Calculated properties

- Sr₂HfSiO₆ (Fm-3m): MACE-MPA-0 (machine-learned potential) volume 11.8 Å³ per atom
- SnGe₃Si₈ (P3m1): GFN1-xTB (tight binding) calculated band gap 0.00 eV
- T-yttrium tantalate: PET-OMAD-S (machine-learned potential) lowest optical phonon at the zone centre (negative if imaginary) 72.02 cm⁻¹
- CoCu (P3m1), (0001) in-plane biaxial strain of -0.75%: DFT (PBE) volume 11.3 Å³ per atom